When a C atom (bonded to 3 H and C; one of 2 alike) of intact adsorbed ZnEt2 on (0001) face of beta-Si₃N₄ bearing 6.0 NH₂ and 6.0 NH species per square nanometre (surface concentration Γ = 0.67 nm⁻²) is calculated with HSE06 ΔSCF on r2SCAN+rVV10 geometries (remark: its lab check passed, but had no case like this), the C 1s XPS peak position on a binding-energy scale zeroed at the adsorbate-free surface's vacuum level and calibrated with one measured line is 288.59 eV.

We ran ωB97M-V//r2SCAN+rVV10 on the reaction La* + 3 F* + NMe3(g) → La vacancy + LaF3(NMe3)(g) at a top La atom (originally bonded to 9 F) on LaF3(0001) (1.33 nm² cell) (remark: not checked against measurements) and found that its energy change of the overall reaction per etched atom is 5.35 eV.

When the reaction Si2H6(g) → SiH3* + SiH3* (dissociative adsorption) at the two atoms of one dimer (bare Ge and bare Ge) on H-precovered Si₀.₇₅Ge₀.₂₅(001)-(2×1), reaction site excepted, under −1.0% epitaxial strain to match Si (surface cell area 2.36 nm²) is calculated with HSE06-D3(BJ)//r2SCAN+rVV10 (remark: r2SCAN+rVV10 missed its lab check on barriers; one random arrangement of the alloy), the activation barrier relative to the adsorbed state is 0.28 eV, the transition-state energy relative to the separated reactants is -0.32 eV, the backward reaction barrier is 2.10 eV and the Ea,overall (largest energy increase from any state to a later one) is 0.28 eV.

When wurtzite AlN doped with 8.33% Sc on the cation sites (zero pressure, one Al₄₄Sc₄N₄₈ SQS) is calculated with LDA, the basal-plane static dielectric constant at fixed strain is 8.50 and the static k value along c at fixed strain is 10.41.

When the reaction O-H* + MoO2Cl2 → O-MoO2Cl* + HCl at a full inhibitor layer of butylphosphonic acid (bound by BuPO3H2 + OH* → PC4H10O3* + H2O; 3.4 per nm²) on amorphous TiO₂ with 4.1 OH/nm² (cell footprint 1.46 nm², gas pressure set to 10 Pa) is calculated with transition-state theory on HSE06-D3(BJ)//r2SCAN+rVV10 (remark: not checked against measurements; a higher saddle may lie on the way; an unconfirmed saddle; one patch of a glass that a learned potential made; the separated products may be too high; with estimated vibrations), the base-10 logarithm of the per-site net rate in s⁻¹ at 250 °C, assuming no competing reactions is -20.8, the base-10 logarithm of the per-site net rate in s⁻¹ at 400 °C, assuming no competing reactions is -16.4 and the base-10 logarithm of the per-site net rate in s⁻¹ at 550 °C, assuming no competing reactions is -13.5.

We ran ωB97X-D3(BJ) on gaseous RuCp(CO)⁺ (singlet, cation of: carbonyl(cyclopentadienyl)ruthenium) and found that its Ru partial atomic charge (Hirshfeld) is 0.52 e, its charge on the Cp moiety from Hirshfeld population analysis is 0.38 e and its sum of Hirshfeld atomic charges over the CO ligand is 0.10 e.

We ran r2SCAN on an O atom (bonded to 2 In and 2 Zn; 3.13 Å from the defect) at interstitial H (charge -1; as H on metal; nearest metals Zn at 1.7 Å, Zn at 1.8 Å, Zn at 1.9 Å, In at 3.3 Å and In at 3.3 Å) in amorphous oxide with a metal composition of In:Ga:Zn = 5:1:3 (remark: not checked against measurements; a learned potential made the glass; usually not the lowest form at this charge; without the cell's charged background, about 0.2 eV higher per unit of positive charge; with the core hole its sign may differ) and found that its O 1s binding energy shift without final-state effects, relative to the O average in the defect-free film is -0.05 eV and its initial-state O 1s core-level shift (CLS) from the same atom's binding energy in the pristine structure is -0.05 eV.

When the fourth intermediate in the aqueous cleavage of the Si-N bond of Si(NH2)3-N(SiH3)2 (a cluster model of silicon nitride) by two HF (3 further explicit waters, etchant at 1 mol/L, its parts already together, associative path; at this point: adduct) is calculated with ωB97M-V/SMD//B3LYP-D4, the Wiberg bond index of the Si–N bond to the leaving group is 0.39, the intrinsic atomic orbital (IAO) charge on the Si center is 1.78 e and the IAO charge on the leaving N is -1.08 e.